First-principles data

Crystal; Space group; System; Method; Remark; Calculated energy gap [eV]; experiment
rhombohedral FePSe3; R-3, rhombohedral; at a pressure of 3 GPa; PBE+D3(BJ); doubtful; 0.00; FePSe3 (rhombohedral, R-3) at ambient pressure: optical gap 1.3 eV